Computed values

According to r²SCAN+rVV10, Nb5Mo in P4/mmm has a bulk modulus of 192 GPa.

According to DFT (r2SCAN), Ti8W2Ir in C2/m (no spin) has a density of 8.80 g/cm³, a cohesive energy of 5.72 eV/atom and a states at Fermi level of 1.057 per eV per atom.